r²SCAN predicts that an O atom (bonded to 2 In and 2 Zn; 3.02 Å from the defect) at an O vacancy (charge +2; the missing O was bonded to 3 In and 1 Zn; nearest metals In at 2.4 Å, In at 2.5 Å, Zn at 2.7 Å, In at 2.9 Å and Zn at 3.1 Å) in amorphous In-Ga-Zn oxide (In:Ga:Zn = 5:1:6) (remark: such values missed their lab check; a learned potential made the glass) has a quadrupole coupling C_Q of ¹⁷O of -2.83 MHz and a field-gradient asymmetry η of 0.76. r2SCAN ΔSCF predicts that amorphous In-Ga-Zn oxide (In:Ga:Zn = 2:1:2) (defect-free, quenched sample 1) (remark: such values missed their lab check; a learned potential made the glass) has a change in the mean binding-energy difference O 1s less In 3d (relative to crystalline In2O3) of 0.12 eV, a change in the mean binding-energy difference O 1s less Ga 2p (relative to crystalline β-Ga2O3) of -0.30 eV and a change in the mean binding-energy difference O 1s less Zn 2p (relative to crystalline ZnO) of -0.45 eV. ωB97M-V//ωB97X-D3(BJ) gives the gas-phase dissociative ionization e⁻ + SnCl2(SMe2) → SnCl(SMe2) + Cl⁺ + 2 e⁻ (remark: not checked against measurements) a thermochemical threshold energy at 0 K of 17.05 eV. r2SCAN-D4//ωB97X-D3(BJ) predicts that gaseous IrCp(PH3) (name: (cyclopentadienyl)(phosphine)iridium) (remark: not checked against measurements) has a vertical ionization energy of 6.48 eV, an adiabatic ionization energy of 6.29 eV, a vertical electron affinity of 0.58 eV, an adiabatic electron affinity of 0.93 eV and an anion vertical detachment energy of 1.08 eV. r2SCAN+rVV10 predicts that a freestanding Hf0.5Zr0.5O2 membrane with (001) faces and 6 cation layers, derived from the monoclinic P21/c polymorph (Hf and Zr in alternate planes, with 2 × (O replaced by 2 F) on each face per 27 Å² cell) (remark: not checked against measurements; the k-mesh can miss a band edge) has an electron affinity (from the bulk band edge, mean of both faces) of 5.10 eV. LAK + Boltzmann transport with a constant relaxation time gives YPdZn [Pnma] (r2SCAN structure, axes b < a < c) (remark: the same calculation in r2SCAN missed its lab check on Hall coefficients for a constant mean free path; so anisotropic that a polycrystal's value can lie far from the mean) an ordinary weak-field Hall coefficient at 295 K (negative if electron-like) (field along a) of 2.01 ×10⁻¹⁰ m³/C, an ordinary weak-field Hall coefficient at 295 K (negative if electron-like) (field along b) of 4.21 ×10⁻¹⁰ m³/C, an ordinary weak-field Hall coefficient at 295 K (negative if electron-like) (field along c) of 2.03 ×10⁻¹⁰ m³/C and an ordinary weak-field Hall coefficient at 295 K (negative if electron-like) (averaged over directions) of 2.75 ×10⁻¹⁰ m³/C. transition-state theory with Eckart tunneling on PBE0-D3(BJ)//ωB97X-D3(BJ) gives the gas-phase silylation RhCp(CO)2 + SiH4 → Rh(SiH3)(CO)2 + CpH (remark: not checked against measurements; a lower saddle may exist) a log10 of the rate constant in cm³ molecule⁻¹ s⁻¹ (100 °C, high-pressure limit) of -31.1, a log10 of the rate constant in cm³ molecule⁻¹ s⁻¹ (200 °C, high-pressure limit) of -27.3, a log10 of the rate constant in cm³ molecule⁻¹ s⁻¹ (300 °C, high-pressure limit) of -24.8 and a log10 of the rate constant in cm³ molecule⁻¹ s⁻¹ (400 °C, high-pressure limit) of -23.1. ωB97X-D3(BJ) gives the post-reaction complex for the gas-phase ligand metathesis B(CH3)3 + BH3 → BH(CH3)2 + BH2CH3 (singlet) a B-C distance (bond that the reaction breaks) of 2.99 Å, a B-C Mayer bond order (bond that the reaction breaks) of 0.00, a B-H distance (bond that the reaction breaks) of 1.31 Å, a B-H Mayer bond order (bond that the reaction breaks) of 0.49, a B-H distance (bond that the reaction forms) of 1.34 Å and a B-H Mayer bond order (bond that the reaction forms) of 0.45. r²SCAN gives the point defect Br_i in Mo (molybdenum) [Im-3m] (under 1 bar of Br2, if no compound forms) (remark: not checked against measurements; the small cell strains the interstitial, raising its energy) a log10 of the solubility in Br atoms per host atom (100 °C) of -121.0, a log10 of the solubility in Br atoms per host atom (400 °C) of -68.8 and a log10 of the solubility in Br atoms per host atom (800 °C) of -44.6. PBEsol on HSE06 geometries gives C on O's site in MgO [Fm-3m] (charge +2, spin 1, about C2v symmetry, nucleus: O with 6 Mg at 2.08 to 2.14 Å, 3.27 Å from the atom with the most spin, mean of 4 alike) (remark: this charge is never the stable one) an isotropic ¹⁷O hyperfine coupling a of -1.33 MHz, an axial ¹⁷O hyperfine coupling b (A∥ = a + 2b) of -1.13 MHz, a quadrupole coupling eQVzz/h of ¹⁷O of -0.46 MHz and a net spin on the atom (in its Voronoi cell) of 0.012 electrons. r²SCAN predicts that interstitial H in amorphous In-Sn-O with an In/Sn atomic ratio of 9/1 (charge -1, as a hydroxyl whose O is bonded to In at 2.13 Å, In at 2.20 Å, In at 2.31 Å, with the next O 2.08 Å from H) (remark: a learned potential made the glass; this method's wavenumbers just missed their lab check) has a harmonic O-H stretch wavenumber of 3719 cm-1, a O-H bond length of 0.964 Å and a Bader charge of H of 0.56 e. r2SCAN+rVV10 predicts that isolated lead atom on a free-standing hexagonal BN monolayer with a quadruple vacancy, formed by removing one B atom and the three atoms bonded to it (remark: this method missed its lab check) has a binding energy (at its deepest site, against the free atom, positive if bound) of 1.02 eV, an energy relative to bulk Pb (at its deepest site) of 2.08 eV and an energy relative to an adatom on the pristine sheet (at its deepest site) of -0.49 eV. HSE06-D3//r2SCAN+rVV10 gives NH2 adsorbed on Si0.5Ge0.5(100)-(2×1), with one H on each dimer atom (coverage 0.82 per nm², intact) (remark: not checked against measurements; one random arrangement of the alloy; a bond of the surface opens) an adsorption energy (negative if bound) of -1.93 eV. detailed balance with unit sticking on optB88-vdW//rev-vdW-DF2 predicts that CpH adsorbed on Ru(0001) (remark: the same calculation in rev-vdW-DF2 missed its lab check on binding energies) has a log10 of the desorption rate constant in s⁻¹ (200 °C) of -5.5, a log10 of the desorption rate constant in s⁻¹ (300 °C) of -1.5 and a log10 of the desorption rate constant in s⁻¹ (400 °C) of 1.3. rev-vdW-DF2 gives N2 substituting for S in freestanding monolayer 2H-MoS2 (remark: the same atoms are lower as another defect; a lower bound, as the guest's own compounds aren't counted; not checked against measurements) a formation energy when neutral (Mo-rich, with N from N2 gas) of 1.88 eV and a formation energy when neutral (S-rich, with N from N2 gas) of 3.22 eV. B3LYP-D4/C-PCM gives the aqueous cleavage of the Si-Sn bond of SiH3-SnH3 (a cluster model of SiGeSn) by HF2⁻ (3 further explicit waters, etchant at 1 mol/L, associative path) (remark: this method missed its lab check) a Gibbs energy rise at 25 °C (between the two points that set ωB97M-V's barrier) of 65.4 kJ/mol.